Computed values

| Crystal | Space group | Case | Theory | Median free path (heat carriers) [nm] | Median speed (heat carriers) [km/s] | Median lifetime (heat carriers) [ps] |
|---|---|---|---|---|---|---|
| CuAl2Cr3Se8 | R3m | at 600 K | r2SCAN | 56 | 2.7 | 16 |
| CuAu-ordered GaAs0.5P0.5 | - | 300 K | r2SCAN | 410 | 2.9 | 110 |
| tetragonal CrCoS2 | P-4m2, tetragonal | 300 K | r²SCAN+rVV10 | 120 | 3.4 | 39 |
| LiVP2O7 | P21 | at 300 K | r²SCAN+U | 54 | 3.6 | 13 |